We ran DFT-r2SCAN on AuIn4 [Ccce] and found that its largest Au–ligand distance in the first coordination shell is 2.860 angstrom.